| Compound | Space group | System | Method | Remark | Result |
|---|---|---|---|---|---|
| tetragonal barium strontium niobium oxide BaSrNb2O6 | No. 123 | P = 5 GPa | r²SCAN | - | atomic volume 13.1 Å3/atom |
| orthorhombic HFeS2 | No. 63 | P = 12 GPa | GGA-PBEsol | doubtful | largest H–ligand distance in the first coordination shell 1.574 Å; relative volume change -8.510 % |